Task: estimate the RPBE result for H diffusion along the coincidence interface of Cu(111) with Ta-terminated trigonal Ta2N(0001) (surface cell ratio 13:9, misorientation 13.9°, ε1 = -1.2% and ε2 = -1.2% in Ta$_{2}$N) (remark: the same calculation in r2SCAN missed its lab check; an idealized interface).
Answer: hydrogen interstitial migration energy in the [$\bar{1}$01] direction 0.49 eV and hydrogen interstitial migration energy in the [1$\bar{2}$1] direction 0.49 eV

Q: What does RPBE give for H diffusion along the coincidence interface of Ru(0001) with β-Si3N4(0001) (matched at 25:3 surface cells, rotated by 30°, Si3N4 strained by 2.6% and 2.6%) (remark: the same calculation in r2SCAN missed its lab check; an idealized interface)?
A: The hydrogen interstitial migration energy in the [2$\bar{1}$$\bar{1}$0] direction is 0.85 eV and the hydrogen interstitial migration energy in the [01$\bar{1}$0] direction is 0.85 eV.